First-principles data

crystal; space group; functional; real part of the dielectric function at 633 nm; imaginary part of the dielectric function at 633 nm
Pd₄Ag₃Te; I4/mmm; r²SCAN; -5.2; 18